Computed values

HSE06 hybrid DFT predicts that Cs4Li3AgTi2Te8 [C2] (remark: doubtful: it includes the strain energy of another functional's geometry) has a formation energy referenced to the C222 phases of Cs2Li2TiTe4 and Cs2Ag2TiTe4 of -0.592 meV/atom.